First-principles data

When an O atom (bonded to 1 In and 2 Ga; 2.39 Å from the defect) at an O vacancy holding one H (charge -1; as H on metal; the missing O was bonded to 1 In, 1 Ga and 2 Zn; nearest metals Zn at 1.6 Å, Zn at 1.8 Å, Ga at 2.2 Å, In at 2.3 Å and Zn at 2.6 Å) in In-Ga-Zn oxide (amorphous, 1:3:6 metal atomic ratio) is calculated with LAK on r²SCAN geometries (remark: such values missed their lab check; a learned potential made the glass; it may ionize in a larger cell; metals trap two of the electrons, and in HSE06 such forms are almost never as stable as charge +1), the ¹⁷O quadrupolar coupling constant C_Q is 4.82 MHz.
We ran DFT (r2SCAN) on an O atom (bonded to 3 In and 1 Zn at 2.04 to 2.24 Å) in amorphous In-Zn-O with In:Zn = 5:1 (defect-free, melt-quenched sample 5) (remark: such values missed their lab check; a learned potential made the glass) and found that its ¹⁷O quadrupolar coupling constant C_Q is 3.22 MHz and its electric-field-gradient (EFG) asymmetry η is 0.56.